Computed values

* a free-standing (111) film of 5 cation layers cut from non-polar orthorhombic (Pbcn) ZrO2, indexed on a 5.0 × 5.6 × 5.2 Å cell, bare: r²SCAN+rVV10 (remark: not checked against measurements; the Pbcn crystal isn't quite a minimum; it may have no barrier to the lower form; only metastable; the k-mesh can miss a band edge) ionisation energy (mean of both faces) 7.05 eV, electron affinity (mean of both faces) 2.59 eV, theoretical band gap (counting any surface states) 4.5 eV
* M-phase (P21/c) HfO2 (100) film with 6 layers of metal ions and vacuum on both sides, after adsorption of 1 HF per 27 Å² on each of the two surfaces: HSE06 on r²SCAN+rVV10 geometries (remark: this method missed its lab check; sensitive to the arrangement of H; the k-mesh can miss a band edge) ionisation energy (from the bulk band edge, mean of both faces) 9.10 eV
* Pca2_1 Hf0.5Zr0.5O2 (010) slab in vacuum (6 cation layers), clean slab, biaxial strain of -1.5%, polar axis along c, alternating Hf/Zr layers: one-shot HSE06 on r²SCAN+rVV10 orbitals and geometries (remark: not checked against measurements; the k-mesh can miss a band edge) ionisation energy (mean of both faces) 8.13 eV, electron affinity (mean of both faces) 2.66 eV, theoretical band gap (counting any surface states) 5.5 eV